DFT results

Calculations on interstitial H in 2H-WS2 (P63/mmc) (2H polytype, at the measured lattice, charge +1, atom: W with 1 H at 1.85 Å and 6 S at 2.39 to 2.44 Å, 1.9 Å from the defect) with r2SCAN ΔSCF (remark: such values missed their lab check, which had only other elements) yield a W 4f XPS chemical shift relative to the defect-free host of 0.83 eV, an initial-state component of the tungsten 4f XPS chemical shift, referenced to the defect-free host of 0.81 eV and a core-hole screening component of the tungsten 4f XPS chemical shift vs. the defect-free crystal of 0.02 eV. With LAK ΔSCF on r2SCAN geometries, we obtain for a W atom (bonded to 1 N at 1.97 Å, 1 O at 2.09 Å and 8 W at 2.75 to 3.29 Å; bonded to the added N; in the electrode's outer plane) at interstitial N (1.7 Å into the monoclinic HfO2(010) from the electrode's outer plane) in a stack of metal-insulator-metal stack (monoclinic HfO₂(010), W(110) electrodes, O excess of 5.6 atoms/nm²) (remark: atoms' shifts narrowly missed their lab check; one small model of the interface; atoms move off their sites) a W 4f chemical shift relative to the same atom in the absence of the defect of 0.44 eV. With PBEsol ΔSCF on HSE06+D3(BJ) geometries, we obtain for a W atom (bonded to 6 Se at 2.52 Å; 3.2 Å into the monolayer WSe2 from the interface) in a stack of h-BN on monolayer WSe2 (remark: atoms' shifts narrowly missed their lab check; one small model of the interface) a core-level W 4f binding-energy shift (relative to the mean line inside the monolayer WSe2) of 0.00 eV, an initial-state part of the W 4f shift (relative to the mean line inside the monolayer WSe2) of 0.00 eV and a final-state (screening) part of the W 4f shift (relative to the mean line inside the monolayer WSe2) of 0.00 eV. With PBEsol ΔSCF on r2SCAN geometries, we obtain for a chlorine–vacancy defect pair (Cl(Se)–Vac(Se)) in 2H-tungsten diselenide (No. 194) (2H polytype, at the measured lattice, charge -1, atom: W with 1 Cl at 2.45 Å, 4 Se at 2.49 to 2.60 Å and 1 W at 2.78 Å, 2.4 Å from the defect) (remark: such values missed their lab check, which had only other elements) a W 4f XPS chemical shift relative to the defect-free host of -0.55 eV. Calculations on the tungsten interstitial in monoclinic hafnium oxide (No. 14) (charge +2, atom: W with 7 O at 2.05 to 2.32 Å and 3 Hf at 2.55 to 2.83 Å, part of the defect) with PBEsol ΔSCF on r2SCAN geometries (remark: such values missed their lab check, which had only other elements) yield a W 4f core-level binding energy shift relative to substitutional W on the Hf site in charge state +2 of -3.73 eV.